According to r2SCAN+U, at the excited state's structure, CsRbLu2O4 (space group Pnma) has a Eu²⁺ 5d electron binding energy relative to the conduction band edge of 1.13 eV.